Simulation summary

1. SnGeSeTe in R3m, Br substituting for Te, 1 in 7: MACE-MPA-0 (machine-learned potential) substitutional energy -0.38 eV